{"compound": "H2 O4 Te1", "space_group": "P2₁2₁2₁", "system": "-0.75% biaxial strain in the (001) plane", "method": "rev-vdW-DF2", "ΔE vs. the undeformed cell [meV per atom]": 0.332, "mean in-plane stress σ∥ (positive = tensile) [GPa]": -0.367}
{"compound": "Cr1 Mn1 O8 V2", "space_group": "C2/m", "system": "+1% biaxial strain in the (001) plane", "method": "DFT-LDA", "average DOS within approximately ±0.4 eV of the Fermi level [states/eV per atom]": 0.346, "near-EF spin polarization [%]": 37.23, "largest on-site spin moment [μB]": 3.360, "ΔE vs. the undeformed cell [meV per atom]": 1.472, "mean in-plane stress σ∥ (positive = tensile) [GPa]": 2.443}
{"compound": "Co3 Mn1 Nb2", "space_group": "P6₃/mmc", "method": "PET-OMat-S (machine-learned potential)", "cell volume per atom [A^3/atom]": 12.9}
{"compound": "Bi2 Ni1 O6 Sn1", "space_group": "R3", "method": "r2SCAN meta-GGA", "conduction-band effective mass [m_e]": 0.85}